DFT results

CsRbWO4 [I-4] | PBEsol | static dielectric constant 4
UBi$_2$O$_6$ [P$\bar{3}$m1] | PBEsol | static dielectric constant 44
wurtzite ZnS [P6$_3$mc], initial structure: wurtzite | r2SCAN | static dielectric constant 8 [measured: ZnS (sphalerite, F-43m): static permittivity 8.3 (mineral)]
UCd2O5 [C2/c] | r2SCAN | static dielectric constant 14
GaAl$_5$As$_6$ [Pmm2], (001) in-plane biaxial strain of -1.2% | PBEsol | static dielectric constant 12
Cs$_2$AgCoCl$_6$ [P$\bar{3}$m1] | PBEsol (remark: doubtful) | static dielectric constant 7
L-LiTa$_3$O$_8$ | r2SCAN | static dielectric constant 28
ScGa$_3$Al$_2$N$_6$ [C222] | PBEsol | static dielectric constant 10
Li6TeO6 [R-3] | PBEsol (remark: doubtful) | static dielectric constant 6
Rb$_2$AgCoCl$_6$ [P$\bar{3}$m1] | PBEsol (remark: doubtful) | static dielectric constant 7
C$_4$H$_{10}$Cl$_2$N$_6$O$_4$Zn [P2$_1$/c], under 2 GPa pressure | r2SCAN | static dielectric constant 5
TiSiC$_2$ [P6$_3$mc] | PBEsol (remark: doubtful) | static dielectric constant 20
CuYS$_2$ [P$\bar{4}$m2] | PBEsol | static dielectric constant 11
UH2O4 [Cmce], +2% biaxial strain in the (100) plane | r2SCAN | static dielectric constant 9
Al$_5$PAs$_3$Sb [C222], C2 configuration, 40% heteroatomic pairs | PBEsol (remark: doubtful) | static dielectric constant 12
InF$_3$ [R$\bar{3}$c], (0001) in-plane biaxial strain of +1.5% | PBEsol | static dielectric constant 6
In2GaAl5N8 [Cm] | r2SCAN | static dielectric constant 9
Mg$_3$CrO$_6$ [R3] | PBEsol (remark: doubtful) | static dielectric constant 26
HfZr$_3$O$_8$ [P$\bar{4}$m2] | PBEsol | static dielectric constant 55
La$_6$UO$_{12}$ [R$\bar{3}$], (0001) in-plane biaxial strain of +1% | r2SCAN | static dielectric constant 18
SbScO$_3$ [R3m] | PBEsol | static dielectric constant 13
InAl2As3 [Imm2] | PBEsol (remark: doubtful) | static dielectric constant 13
KIBr$_2$ [R$\bar{3}$m] | PBEsol | static dielectric constant 6
Cs$_3$SO$_4$F [P$\bar{4}$3m] | PBEsol | static dielectric constant 7
K$_2$MgH$_4$ [I4/mmm] | PBEsol | static dielectric constant 8
cubic AlAs, (001) in-plane biaxial strain of -3% | PBEsol | static dielectric constant 11 [measured: unstrained AlAs (zincblende, F-43m): static permittivity 10.1 (300 K)]
Sc$_2$ZnSnN$_4$ [Pm] | PBEsol (remark: doubtful) | static dielectric constant 14
alpha-UCdO$_4$, (0001) in-plane biaxial strain of +1.5% | PBEsol | static dielectric constant 24
rock-salt TlCl, biaxially strained by +2% in the (110) plane, cell otherwise fixed | PBEsol | static dielectric constant 26 [measured: unstrained TlCl (cubic, Pm-3m): static permittivity 32.7]
scheelite-type RbReO$_4$, (100) in-plane biaxial strain of +1% | PBEsol | static dielectric constant 5
CsRbH$_2$ [P4/mmm], (110) in-plane biaxial strain of -2.4% | PBEsol | static dielectric constant 12
Na$_2$ZrSO$_6$ [R$\bar{3}$] | PBEsol | static dielectric constant 27